DFT results

melt-quenched amorphous InGaZnO4 (quench rate 3 K/ps), Ga atom (bonded to 4 O; 3.58 Å from the defect) at an O vacancy (charge +2; the missing O was bonded to 3 In; nearest metals In at 2.3 Å, In at 2.6 Å, In at 2.7 Å, Ga at 2.8 Å and Ga at 3.1 Å) / HSE06 on r2SCAN geometries (remark: such values missed their lab check; a learned potential made the glass) / gallium-71 quadrupolar coupling C_Q -14.3 MHz
Mo(110) (clean surface), C atom (in C5H15N2Si; bonded to 3 H and N; C-N 1.45 Å; one of 2 alike) of reacted SiMe2(NMe2)2 (split into C5H15N2Si (on Mo) and CH3 (on Mo)), surface coverage 0.89 nm⁻² / RPBE ΔSCF on r2SCAN+rVV10 geometries (remark: its lab check passed, but had no case like this; other products may be lower) / BE(C 1s) relative to the Fermi edge with single-line experimental calibration 285.47 eV